{"formula": "Li2CrPoO6", "sg": "R3", "xc": "r2SCAN", "mean atomic volume [Å^3/atom]": 11.2}
{"formula": "AuBa2CuSb2", "sg": "P-6m2, no. 187", "xc": "r2SCAN+rVV10", "wavelength of the reflectance dip [nm]": 400, "reflectivity at the bottom of the spectral dip [%]": 32}
{"formula": "IrMnNi6", "sg": "P4/mmm, no. 123", "xc": "r2SCAN", "density of states at the Fermi level [per eV per atom]": 0.97}
{"formula": "CH6Cl5Hg2N3", "sg": "C222_1, no. 20", "xc": "r2SCAN+rVV10", "mean Bader effective charge Q_B of Hg [e]": 0.88, "mean Bader effective charge Q_B of C [e]": 1.87, "mean Bader effective charge Q_B of N [e]": -1.30, "mean Bader effective charge Q_B of H [e]": 0.48, "mean Bader effective charge Q_B of Cl [e]": -0.52}
{"formula": "double perovskite LiO6OsPr2", "xc": "r2SCAN", "Curie–Weiss temperature excluding 4f moments [K]": -123}
{"formula": "Hf3NiSi3", "sg": "C2/m, no. 12", "xc": "r2SCAN", "absorption cross section per unit volume of a small sphere in water from 400 to 700 nm [μm²/μm³]": 13, "absorption cross section per unit volume of a small sphere in water from 700 to 1350 nm [μm²/μm³]": 5.0}
{"formula": "KEuGeS4", "sg": "P21", "xc": "r2SCAN+rVV10", "average Bader volume of K [Å3]": 21.6, "average Bader volume of Eu [Å3]": 18.0, "average Bader volume of Ge [Å3]": 12.2, "average Bader volume of S [Å3]": 31.8}
{"formula": "YHfPd6", "sg": "P4/mmm", "xc": "r2SCAN", "interband ε_2 at 3 eV": 23, "interband ε_2 at 5 eV": 9.2}
{"formula": "AuC2Hf4Sb", "sg": "P-6m2, no. 187", "xc": "r2SCAN", "Fermi-level density of states g(E_F) in the presence of SOC [per eV per atom]": 0.54}
{"formula": "Ca2Co3Fe5O24Sr6", "sg": "P2, no. 3", "xc": "r2SCAN+U", "saturation magnetic polarisation J_s [T]": 0.75, "spin polarisation at the Fermi level [%]": 100}
{"formula": "C4H4N6S4Zn", "sg": "P2_12_12_1, no. 19", "xc": "r2SCAN+rVV10", "energy separation between the two highest valence bands [eV]": 0.00}
{"formula": "C12H16N2O4S2", "sg": "P2_1, no. 4", "xc": "r2SCAN+rVV10", "theoretical minimum vertical gap between the valence and conduction bands [eV]": 2.81}
{"formula": "CoNiO6Pu", "sg": "P-31c, no. 163", "xc": "r2SCAN+U shifted to the HSE06 gap", "real part of the refractive index at 589 nm with the electric field perpendicular to c": 3.06, "index of refraction for c-polarized light (589 nm)": 2.78}
{"formula": "GaLaNiRhSn", "sg": "P4/nmm, no. 129", "xc": "r2SCAN", "density of states at the Fermi level [per eV per atom]": 0.67}
{"formula": "BaEu2Mn2O7", "sg": "Cmcm, no. 63", "xc": "r2SCAN+U", "local magnetic moment on Eu [μ_B]": 6.19, "local magnetic moment on Mn [μ_B]": 3.27}
{"formula": "C18H22N4O6", "sg": "P-1, no. 2", "xc": "HSE06", "theoretical electronic band gap [eV]": 4.48}
{"formula": "NiP2Se6", "sg": "C2, no. 5", "xc": "r2SCAN+SOC", "bandgap (r2SCAN, SOC included) [eV]": 0.20}
{"formula": "H9NO8P2", "sg": "P2_1/c, no. 14", "xc": "HSE06", "theoretical electronic band gap [eV]": 7.60}
{"formula": "O9P2Sn4", "sg": "P2_1/c, no. 14", "xc": "r2SCAN", "mean atomic volume [Å^3/atom]": 15.9}
{"formula": "BaIn5", "sg": "Cmmm, no. 65", "xc": "r2SCAN", "average Bader volume of Ba [Å3]": 27.4, "average Bader volume of In [Å3]": 29.9}
{"formula": "SrCmAtO6", "sg": "P-31c, no. 163", "xc": "r2SCAN", "hole effective mass in the ab plane [m_0]": 8.4}
{"formula": "Cr3Rh4Si", "sg": "I4/mmm", "xc": "r2SCAN", "magnetic moment per atom [Bohr magnetons per atom]": 0.00}
{"formula": "Sc2SnZn16", "sg": "R3m, no. 160", "xc": "r2SCAN", "bulk modulus [GPa]": 93}
{"formula": "Ag4Au4In", "sg": "I4/mmm, no. 139", "xc": "r2SCAN", "EFG V_zz (Ag) [×10²¹ V/m²]": -2.38, "EFG asymmetry parameter η at the Ag site": 0.77, "EFG V_zz (In) [×10²¹ V/m²]": 3.45, "EFG asymmetry parameter η at the In site": 0.00, "magnitude of e²qQ/h at the In site [MHz]": 64.5, "maximum indium nuclear quadrupole resonance (NQR) frequency [MHz]": 10.7}
{"formula": "CaAsO3", "sg": "P1", "xc": "r2SCAN+SOC", "spin splitting ΔE_VB [meV]": 0.00, "spin splitting of the conduction band [meV]": 0.00, "conduction-band spin-splitting constant α [eV Å]": 0.06}
{"formula": "AsGe2S2", "sg": "C2/m, no. 12", "xc": "r2SCAN+rVV10", "wavelength of the reflectance dip [nm]": 520, "reflectivity at the bottom of the spectral dip [%]": 27}
{"formula": "Pd5RhV2", "sg": "Pbam, no. 55", "xc": "r2SCAN", "formation enthalpy [eV/atom]": -0.27}
{"formula": "Cl6RbScSn", "sg": "P312, no. 149", "case": "Mössbauer signal from 119Sn nuclei", "xc": "r2SCAN+rVV10", "isomer shift at Sn nuclei (CaSnO3 or SnO2 standard) [mm/s]": 4.35, "Mössbauer quadrupole splitting of tin [mm/s]": -0.18, "EFG V_zz (Sn) [×10²¹ V/m²]": 2.17, "EFG asymmetry parameter η at the Sn site": 0.00}
{"formula": "NiPd2Pt6", "sg": "C2/m, no. 12", "xc": "r2SCAN", "mean atomic volume [Å^3/atom]": 14.8}
{"formula": "LaTe2Y", "sg": "R-3m, no. 166", "xc": "r2SCAN+rVV10", "per-atom electron population of the occupied La(5d) states": 2.3, "per-atom electron population of the occupied La(4f) states": 0.2, "occupied La 4f band center relative to the Fermi level [eV]": -1.87, "per-atom electron population of the occupied Y(4d) states": 2.2, "per-atom electron population of the occupied Te(5s) states": 1.6, "occupied Te 5s band center relative to the Fermi level [eV]": -12.62}
{"formula": "AlBiSr2Te5", "sg": "Cmc2_1, no. 36", "xc": "r2SCAN+rVV10 shifted to the HSE06 gap", "a-axis refractive index at 589 nm": 4.05, "refractive index at 589 nm for light polarized along b": 3.75, "index of refraction for c-polarized light (589 nm)": 3.83}
{"formula": "CuGa4Pt3Y2", "sg": "P-4m2, no. 115", "xc": "r2SCAN", "shear modulus [GPa]": 24.9, "modulus of elasticity in tension [GPa]": 70.2, "Poisson's ratio ν": 0.41, "density ρ [g/cm³]": 10.1, "bulk modulus [GPa]": 129, "elastic anisotropy (universal index)": 1.2}